DFT results

Co(0001) with an adatom, added Co atom (originally bonded to 3 Co) carrying 2 Cl and 1 TMEDA (TMEDA = tetramethylethylenediamine), 1.31 nm² cell
functional: r2SCAN+rVV10
remark: a ligand lies nearer to the terrace than to the adatom; a state may be metastable
Co Bader charge: 0.64 e
total net charge on the ligands (Bader): -1.13 e
outward displacement of the Co atom: 0.34 angstrom
shortest bond length between the Co atom and the surface: 2.40 angstrom
number of surface bonds retained by the Co atom: 3

(10-14) CoCl2 surface, top Co atom (originally bonded to 5 Cl) carrying 1 PEt3, in-plane supercell area: 1.49 nm2
functional: r2SCAN+rVV10
remark: another spin state is close in energy
Co Bader charge: 1.12 e
total net charge on the ligands (Bader): 0.24 e
outward displacement of the Co atom: 0.35 angstrom
shortest bond length between the Co atom and the surface: 2.41 angstrom
number of surface bonds retained by the Co atom: 5

2H-MoS2 (P63/mmc), interstitial Co
functional: r2SCAN+rVV10
net atomic charge of Co from Bader analysis, defect charge state +1: 0.71 e
net atomic charge of Co from Bader analysis, defect charge state 0: 0.53 e
net atomic charge of Co from Bader analysis, defect charge state -1: 0.42 e

zinc blende BP (F-43m, cubic), Co_B defect
functional: r2SCAN meta-GGA
net atomic charge of Co from Bader analysis, defect charge state +1: 0.16 e

zinc blende GeSi, Co_Si defect
functional: r2SCAN meta-GGA
net atomic charge of Co from Bader analysis, defect charge state +1: -0.04 e
net atomic charge of Co from Bader analysis, defect charge state 0: 0.03 e
net atomic charge of Co from Bader analysis, defect charge state -1: 0.07 e

tetragonal PbTiO3 (P4mm), Co on Pb's site
functional: r2SCAN meta-GGA
remark: this charge state isn't settled
net atomic charge of Co from Bader analysis, defect charge state 0: 1.31 e
net atomic charge of Co from Bader analysis, defect charge state -1: 0.92 e

GaAl7N8 (Cm), Co on Al's site, an ordered alloy, on the 2a site with 4 N neighbours at a mean 1.90 Å
functional: r2SCAN meta-GGA
net atomic charge of Co from Bader analysis, defect charge state +2: 1.32 e
net atomic charge of Co from Bader analysis, defect charge state 0: 1.34 e
net atomic charge of Co from Bader analysis, defect charge state -1: 1.08 e

wurtzite BeO, Co_i defect
functional: r2SCAN meta-GGA
remark: the guest may have taken a host atom's site
net atomic charge of Co from Bader analysis, defect charge state +2: 1.22 e

rutile SnO2 (P42/mnm), Co on Sn's site
functional: r2SCAN meta-GGA
remark: this charge state isn't settled
net atomic charge of Co from Bader analysis, defect charge state -1: 1.76 e

2H-WSe2 (P63/mmc, hexagonal), Co_W defect
functional: r2SCAN+rVV10
net atomic charge of Co from Bader analysis, defect charge state +1: 0.48 e
net atomic charge of Co from Bader analysis, defect charge state 0: 0.59 e
net atomic charge of Co from Bader analysis, defect charge state -1: 0.65 e
net atomic charge of Co from Bader analysis, defect charge state -2: 0.75 e

Al3YN4 (Cm, monoclinic), Co_i defect, atomically ordered alloy
functional: r2SCAN meta-GGA
net atomic charge of Co from Bader analysis, defect charge state +3: 0.89 e
net atomic charge of Co from Bader analysis, defect charge state +2: 0.68 e
net atomic charge of Co from Bader analysis, defect charge state +1: 0.24 e
net atomic charge of Co from Bader analysis, defect charge state 0: -0.27 e
net atomic charge of Co from Bader analysis, defect charge state -1: -0.77 e

zinc blende CdS, Co_i defect
functional: r2SCAN meta-GGA
net atomic charge of Co from Bader analysis, defect charge state +2: 0.92 e
net atomic charge of Co from Bader analysis, defect charge state +1: 0.58 e